First-principles data

| compound | space group | system | theory | lattice constant a [Å] | lattice constant c [Å] | density [g/cm³] | mean distance to the nearest neighbour [Å] | shortest distance from O to its first shell of neighbours [Å] | longest distance from O to its first shell of neighbours [Å] | measured |
|---|---|---|---|---|---|---|---|---|---|---|
| nickelous oxide | R-3m, rhombohedral | +1.5% biaxial strain in the (0001) plane | PBE | 3.017 | 7.081 | 6.666 | 2.104 | 2.104 | 2.104 | unstrained NiO (NaCl type, rhombohedrally distorted, R-3m): a = 4.18 Å; unstrained NiO (trigonal, R-3m): density = 6.79 g/cm³ (296 K, X-ray density) |